DFT results

Ta3C2 in R-3m, No. 166 | DFT-r2SCAN | B_0: 292 GPa
Pb3Ir3O11 in Pn-3 | DFT-r2SCAN | B_0: 128 GPa
MgTaRuIr in F-43m, No. 216 | DFT-r2SCAN | B_0: 233 GPa
Y3ThCu8 in Pmm2, No. 25 | DFT-r2SCAN | B_0: 84 GPa
Ti12Pt2Au4C9 in P-3m1, No. 164 | DFT-r2SCAN | B_0: 200 GPa
Ra2Ni9B6 in R-3c, No. 167 | DFT-r2SCAN | B_0: 156 GPa
Tb2Ge2O7 in Fd-3m, No. 227 | r2SCAN+rVV10 | B_0: 223 GPa
Zr12SnTa2W2O36 in C2, No. 5 | DFT-r2SCAN | B_0: 128 GPa
Ba3Si4C6 in P6/mmm, No. 191 | DFT-r2SCAN | B_0: 88 GPa
Li2ZrSnS4 in P2/c, No. 13 | r2SCAN+D3 | B_0: 44 GPa
V3Fe in Fm-3m, No. 225 | DFT-r2SCAN | B_0: 131 GPa
Ga2Al2Ge4TeSe3 in P2/m, No. 10 | r2SCAN+rVV10 | B_0: 35 GPa
Hg11Cd15Te20Se6 in R3m | r2SCAN+rVV10 | B_0: 38 GPa
Fe4SnSe9 in P-1 | r2SCAN+rVV10 | B_0: 85 GPa
Cd2In2Se5 in P21, No. 4 | r2SCAN+rVV10 | B_0: 34 GPa
CaLaSi2 in Amm2 | DFT-r2SCAN | B_0: 64 GPa
Mg2BeGa4Al2Te12 in C2, No. 5 | DFT-r2SCAN | B_0: 33 GPa
Ba6Sr21O26 in Fm-3m, No. 225 | DFT-r2SCAN | B_0: 83 GPa
NbBe3 in R-3m, No. 166 | r2SCAN+rVV10 | B_0: 160 GPa
Ba2IrTaO6 in Fm-3m, No. 225 | DFT-r2SCAN | B_0: 188 GPa
Os3Ir in P63/mmc, No. 194 | DFT-r2SCAN | B_0: 420 GPa
KRu2P2 in I4/mmm, No. 139 | DFT-r2SCAN | B_0: 55 GPa
Na3LiF4 in Pm-3m | DFT-r2SCAN | B_0: 58 GPa
CuBe3AlO5 in P63mc, No. 186 | r2SCAN+U | B_0: 208 GPa
PaCuSi in P63/mmc, No. 194 | DFT-r2SCAN | B_0: 143 GPa
Cs2Ge2Se5 in P-43m, No. 215 | r2SCAN+rVV10 | B_0: 15 GPa
Pd2Ti4N3 in P-3m1, No. 164 | DFT-r2SCAN | B_0: 217 GPa
Fe3Pt13 in Amm2, No. 38 | DFT-r2SCAN | B_0: 245 GPa
BiMnO5 in C2/c, No. 15 | r2SCAN+rVV10 | B_0: 35 GPa
orthorhombic GeS in Pnma | DFT-r2SCAN | B_0: 23 GPa; vs experiment: bulk modulus 40.7 GPa (alpha-SnS type)
Sc2HfO5 in C2/c, No. 15 | DFT-r2SCAN | B_0: 184 GPa
BaSr2La3Te6 in P-4m2, No. 115 | DFT-PBEsol | B_0: 47 GPa